- ordered Mg0.5Zn0.5Se [Pmn21, orthorhombic]: r²SCAN and r²SCAN+rVV10 highest LO frequency of the IR-active modes 331 cm^-1
- ZrOF2 [Pca21, orthorhombic]: r²SCAN and r²SCAN+rVV10 highest LO frequency of the IR-active modes 802 cm^-1
- Hg2CdZnS4 [I-42m]: r²SCAN mean Hg on-site force constant 68 N/m, mean Cd on-site force constant 91 N/m, mean Zn on-site force constant 100 N/m, mean S on-site force constant 124 N/m
- Fe2V2O7 [C2/m, monoclinic]: r²SCAN+U (remark: without LO-TO splitting) top zone-centre optical mode 889 cm^-1
- Gd2Be2GeO7 [P-421m], at 600 K: r²SCAN frequency below which phonons contribute 50% of κL in 100 nm grains 65 cm^-1, frequency below which phonons contribute 90% of κL in 100 nm grains 346 cm^-1
- CsCl-type IrAl, conduction-band electrons: r²SCAN + SOC (remark: The undoped crystal's own electrons and holes change the coefficient by 10 μV/K or more up to 10²¹ per cm³ at 300 K, up to 10²¹ at 600 K and up to 10²¹ at 900 K, and the second set's often at heavier doping and lower temperature too. Those values hang on the overlap, and on giving electrons and holes the same relaxation time. HSE06 gives these bands no gap) thermopower at 600 K for a doping level of 1e+18 cm⁻³ -6 μV K⁻¹, thermopower at 600 K for a doping level of 1e+19 cm⁻³ -6 μV K⁻¹, thermopower at 600 K for a doping level of 1e+20 cm⁻³ -7 μV K⁻¹, thermopower at 600 K for a doping level of 1e+21 cm⁻³ -9 μV K⁻¹
- Mg(H2PO4)2·4H2O [P-1]: r²SCAN+rVV10 distance to the convex hull 0.0 meV per atom, cohesive energy per atom 4.25 eV atom⁻¹, theoretical density 2.09 g/cm³
- YSiBO5 [P31, trigonal], temperature: 300 K: r²SCAN frequency below which phonons contribute 50% of κL in 100 nm grains 91 cm^-1, frequency below which phonons contribute 90% of κL in 100 nm grains 448 cm^-1